| Crystal | Theory | Remark | Result |
|---|---|---|---|
| Mn/Ag(100), single adatom at a close-packed step | transition-state theory on r²SCAN+rVV10 | this method missed its lab check on barriers | terrace hopping rate per path at 25 °C 22000 s⁻¹; terrace hopping rate per path at 100 °C 980000 s⁻¹; terrace hopping rate per path at 250 °C 7.4e+07 s⁻¹; terrace hopping rate per path at 400 °C 8.1e+08 s⁻¹ |
| individual Ag adatom at the Pt(111) B-step with triangular microfacets | transition-state theory on PBEsol | the same calculation in r2SCAN+rVV10 missed its lab check on barriers; only a scale, as the barrier is under 3 kT | terrace hopping rate per path at 250 °C 1.1e+11 s⁻¹; terrace hopping rate per path at 400 °C 2e+11 s⁻¹ |
| Mn monomer at an A step (square microfacet) on Al(111) | transition-state theory on PBEsol with r²SCAN+rVV10's prefactor | the same calculation in r2SCAN+rVV10 missed its lab check on barriers; the adatom is metastable, as it's lower once it enters or rearranges the surface; only a scale, as the barrier is under 3 kT | terrace hopping rate per path at 25 °C 1.1e+11 s⁻¹; terrace hopping rate per path at 100 °C 2e+11 s⁻¹; terrace hopping rate per path at 250 °C 4e+11 s⁻¹; terrace hopping rate per path at 400 °C 5.8e+11 s⁻¹ |
| Ag/Au(100), single adatom at a close-packed step | transition-state theory on PBEsol with r²SCAN+rVV10's prefactor | the same calculation in r2SCAN+rVV10 missed its lab check on barriers | terrace hopping rate per path at 25 °C 140 s⁻¹; terrace hopping rate per path at 100 °C 16000 s⁻¹; terrace hopping rate per path at 250 °C 3.7e+06 s⁻¹; terrace hopping rate per path at 400 °C 7.5e+07 s⁻¹ |
| Fe/V(110), single adatom at a close-packed step | transition-state theory on r²SCAN+rVV10 with PBEsol's prefactor | this method missed its lab check on barriers; the adatom is metastable, as it's lower once it enters or rearranges the surface; functionals disagree on its spin; only a scale, as the barrier is under 3 kT | terrace hopping rate per path at 250 °C 2.2e+11 s⁻¹; terrace hopping rate per path at 400 °C 4e+11 s⁻¹ |
| Pt/Nb(110), single adatom at a close-packed step | transition-state theory on r²SCAN+rVV10 with PBEsol's prefactor | this method missed its lab check on barriers; the program warned about an electronic state; the slab's magnetism may be an artefact | terrace hopping rate per path at 25 °C 420 s⁻¹; terrace hopping rate per path at 100 °C 33000 s⁻¹; terrace hopping rate per path at 250 °C 4.8e+06 s⁻¹; terrace hopping rate per path at 400 °C 7.5e+07 s⁻¹ |
| individual Ag adatom at the Hf(0001) B-step with triangular microfacets | transition-state theory on PBEsol | the same calculation in r2SCAN+rVV10 missed its lab check on barriers | terrace hopping rate per path at 25 °C 2.4e+10 s⁻¹; terrace hopping rate per path at 100 °C 5.5e+10 s⁻¹ |
| Ti monomer at an A step (square microfacet) on Re(0001) | transition-state theory on PBEsol with r²SCAN+rVV10's prefactor | the same calculation in r2SCAN+rVV10 missed its lab check on barriers; only a scale, as the barrier is under 3 kT | terrace hopping rate per path at 250 °C 1.2e+11 s⁻¹; terrace hopping rate per path at 400 °C 2.3e+11 s⁻¹ |
| Mn monomer at an A step (square microfacet) on Ru(0001) | transition-state theory on r²SCAN+rVV10 with PBEsol's prefactor | this method missed its lab check on barriers; the slab's magnetism may be an artefact; only a scale, as the barrier is under 3 kT | terrace hopping rate per path at 250 °C 1.4e+11 s⁻¹; terrace hopping rate per path at 400 °C 2.7e+11 s⁻¹ |